DFT results

FeZr₂ in I4/mcm, neutral Zr interstitial, zirconium-rich, 24 atoms/cell by DFT (LDA) (remark: doubtful: it includes the strain energy of another functional's geometry) => formation energy 2.35 eV